Calculated properties

Q: What does BEEF-vdW give for monoclinic SnRh4Y2Mg2Si3 (space group Cm, monoclinic) (remark: doubtful: it includes the strain energy of another functional's geometry)?
A: The mixing enthalpy with respect to P-3m1 MgYRh2Sn2 and P-3m1 MgYRh2Si2 is 5.871 meV atom⁻¹.